With r2SCAN, we obtain for tetragonal Au3 Ge4 Pd1 Sr2 (space group P4̄m2, No. 115) a colour CIELAB (L*) of 78, a colour CIELAB (a*) of 3, a colour CIELAB (b*) of 14 and a colour CIELAB (C*) of 14.
With r2SCAN, we obtain for Al2CrS4 (space group P-1) an elastic constant (C11) of 150 GPa, an elastic constant (C12) of 49.5 GPa, an elastic constant (C13) of 30.8 GPa, an elastic constant (C22) of 173 GPa, an elastic constant (C23) of 39.9 GPa and an elastic constant (C33) of 123 GPa.
With HSE06, we obtain for monoclinic Ba1 La2 O7 Te1 (space group P2₁/c, No. 14) a calculated band gap of 4.98 eV.
Calculations on rhombohedral Rb2 S8 Sn1 U3 (space group R3m, No. 160) with r²SCAN+rVV10 yield a mean Bader basin volume (Rb) of 29.4 Å³, a mean Bader basin volume (U) of 19.9 Å³, a mean Bader basin volume (Sn) of 34.5 Å³ and a mean Bader basin volume (S) of 34.3 Å³.
With r²SCAN+rVV10, we obtain for triclinic C₂₈H₂₄CoN₄O₁₀ (space group P1̄, No. 2) a field gradient Vzz (Co) of -11.7 ×10²¹ V/m², a field gradient's asymmetry (Co) of 0.88, a quadrupole coupling size (Co) of 119 MHz and a highest NQR line (Co) of 23.4 MHz.
Calculations on hexagonal Fe1 S2 Ti6 (space group P6̄2m, No. 189) with r2SCAN yield a width of hyperbolic range of 0.00 eV and a mean interband ε2 from 800 to 2500 nm of 43.
Calculations on orthorhombic Ca3 Ga1 Ni3 (space group Cmcm, No. 63) with r2SCAN yield a field gradient Vzz (Ga) of 9.43 ×10²¹ V/m², a field gradient's asymmetry (Ga) of 0.56, a quadrupole coupling size (Ga) of 39.0 MHz and a highest NQR line (Ga) of 20.5 MHz.
With r²SCAN shifted to the HSE06 gap, we obtain for monoclinic Cs2 Hf1 Li2 S4 (space group C2/m, No. 12) a calculated onset above band gap of 0.08 eV, an onset of direct absorption at 10 per μm of 3.80 eV, a direct absorption at 589 nm of 0.00 per μm and an efficiency of an ideal solar cell 0.5 μm thick by direct absorption of 10.8 %.